Ga2CS (R3m), +1% uniaxial strain along [0001]; PET-OMat-S (machine-learned potential) (remark: without LO-TO splitting); ω_max(Γ): 583 cm⁻¹
Tl2Te5 (I4/m); r²SCAN (remark: without LO-TO splitting); ω_max(Γ): 156 cm⁻¹
ordered Si0.625Ge0.375 (P-43m), ε = -2.25% along [110], all other strain components zero; SevenNet-0 (machine-learned potential) (remark: without LO-TO splitting); ω_max(Γ): 379 cm⁻¹
PdPtSe2S2, two-dimensional (2D) nanosheet, uniaxial strain εxx = +0.75%, x ∥ shortest lattice vector; PET-OMAD-S+D3(BJ) (machine-learned potential) (remark: without LO-TO splitting); ω_max(Γ): 426 cm⁻¹
LuPdGa2 (Cmmm); PET-OMAD-S (machine-learned potential) (remark: doubtful: it relaxed to a cell whose proportions differ from the given one's by over 8%; without LO-TO splitting); ω_max(Γ): 259 cm⁻¹
MgZn4S5 (I-4m2); MACE-MPA-0 (machine-learned potential) (remark: without LO-TO splitting); ω_max(Γ): 372 cm⁻¹
A15 Ti3Ir; r²SCAN (remark: without LO-TO splitting); ω_max(Γ): 323 cm⁻¹
zinc-blende CdSe (F-43m), at 2 GPa; PET-OMAD-S (machine-learned potential) (remark: without LO-TO splitting); ω_max(Γ): 178 cm⁻¹; vs observed: CdSe (zincblende, F-43m) at ambient pressure: zone-centre TO phonon 169 cm⁻¹ (300 K)